formula  symmetry  functional  density [g/cm³]  mean distance to the nearest neighbour [Å]  lattice constant a [Å]  lattice constant c [Å]  mean distance from Fe to its 6 nearest neighbours [Å]  mean distance from Co to its 6 nearest neighbours [Å]
LuY2Fe3Co6  R-3m  r2SCAN  8.224  2.543  5.099  23.52  2.437  2.493